Simulation summary

| compound | case | method | remark | result |
|---|---|---|---|---|
| amorphous Zr18.18Al18.18O63.64 | Cu(i) defect, mean over sites | HSE | this method failed its lab check; a learned potential made the glass | transition level (1+/1-) above Ev 4.33 eV; transition level (1+/1-) below Ec 0.94 eV |
| amorphous Al62Zr24Mg14 oxide | - | r2SCAN+rVV10 | a learned potential made the glass | amorphous limit of thermal conductivity (Cahill–Pohl) at room temperature 1.3 W/(m·K); glass-limit thermal conductivity from Cahill's formula for T ≫ ΘD 1.6 W/(m·K); longitudinal speed of sound 7.06 km/s; transverse sound velocity 3.77 km/s |
| amorphous In40O60 | Al(In) defect, mean over sites | r²SCAN | the same calculation in HSE06 failed its lab check; a learned potential made the glass | donor level (1+/0) above Ev -0.07 eV |
| amorphous Sb35Ge25Se40 | - | r2SCAN+rVV10 | a learned potential made the glass; this method failed its lab check; its conductivities tend to be low | Allen-Feldman thermal conductivity at 600 K 0.165 W/(m·K) |